The (010) face of Sr₃RuC₄ (strontium ruthenium carbide) in No. 12 (d_slab = 3.7 Å) was studied in PBEsol, where its CBM depth below vacuum equals 1.6 eV.
Within HSE06, HfGeO₄(001) surface in No. 18 (d_slab = 11.0 Å) is found to have a CBM depth below vacuum of 1.8 eV.
Within PBEsol, the (110) surface of ZrSnO4 in C2/c (9.2 Å film) is found to have a CBM depth below vacuum of 3.4 eV.
Ga₅NPAs₃(100) surface in No. 44 (d_slab = 7.6 Å) was studied in optPBE-vdW, where its CBM depth below vacuum equals 4.7 eV.
Within MS0, Sr₂Sb₂Te(101) surface in No. 139 (d_slab = 4.2 Å) is found to have a CBM depth below vacuum of 2.8 eV.
Ba₂SbSnP(100) surface in No. 11 (d_slab = 22.1 Å) was studied in N12-SX, where its CBM depth below vacuum equals 2.2 eV.
Within SCAN+rVV10, the (11-20) surface of InGaAl3Sb5 in R3m (8.8 Å film) is found to have a CBM depth below vacuum of 4.1 eV.
Within HSE06, Eu₂H₃Br(112̄0) surface in No. 164 (d_slab = 7.9 Å) is found to have a CBM depth below vacuum of 1.2 eV.
Within r²SCAN, the (010) face of In₂MnZr₂S₆ (indium manganese zirconium sulfide) in No. 12 (d_slab = 10.9 Å) (remark: not the ground state) is found to have a CBM depth below vacuum of 4.4 eV.
A 2D sheet of Lu₂PbCl₂ (lutetium lead chloride) in No. 166 (1-layer) was studied in HSE06+D3(BJ), where its CBM depth below vacuum equals 3.1 eV.
The (010) face of Li₂TaO₃ (lithium tantalum oxide) in No. 12 (d_slab = 4.4 Å) was studied in r²SCAN, where its CBM depth below vacuum equals 2.5 eV.
Within AM05, CsIF₆(112̄0) surface in No. 148 (d_slab = 12.2 Å) is found to have a CBM depth below vacuum of 3.6 eV.